First-principles data

HSE06 hybrid DFT predicts that Ta3NbRh4In2 (Amm2) (+1.6% (010) biaxial strain) has a calculated bandgap energy of 0.00 eV. DFT (PBEsol) predicts that aluminum orthoarsenate (P21) (fixed AlPO4 cell) has a lowest zone-center optical phonon frequency (negative if imaginary) of -25.35 cm^-1.